At the r2SCAN meta-GGA level, Zn2Si2Sb3P (No. 5) shows an E_f of -0.09 eV atom⁻¹.
According to r2SCAN meta-GGA, Sr3Si2O7 (No. 139) (spin polarisation off) has an E_f of -3.04 eV atom⁻¹.
According to r2SCAN meta-GGA, the manganese scandium vanadium oxide MnSc7V8O32 (No. 1) has an E_f of -2.99 eV atom⁻¹.
According to r2SCAN+rVV10, Ag2In2SeS3 (C2) has an E_f of -0.54 eV atom⁻¹.
According to r2SCAN+U, chromium monouranate (CrUO4) (No. 60) has an E_f of -3.05 eV atom⁻¹.
According to r2SCAN meta-GGA, LaAl2Si2 (P-3m1) has an E_f of -0.46 eV atom⁻¹.
According to r2SCAN meta-GGA, intermetallic Th2Pt2Au (No. 127) has an E_f of -1.17 eV atom⁻¹.
According to r2SCAN meta-GGA, the mercury cadmium zinc selenide Hg2Cd2ZnSe5 (No. 119) has an E_f of -0.56 eV atom⁻¹.
At the r2SCAN meta-GGA level, Y4Sb3Se (Cmmm) shows an E_f of -1.57 eV atom⁻¹.
At the r2SCAN+U+rVV10 level, CrCl2F (No. 71) shows an E_f of -1.95 eV atom⁻¹.
At the r2SCAN+rVV10 level, FeTe (I-4m2) shows an E_f of 0.09 eV atom⁻¹.
At the r2SCAN meta-GGA level, the ruthenium boride Ru36B (No. 164) (spin polarisation off) shows an E_f of 0.03 eV atom⁻¹.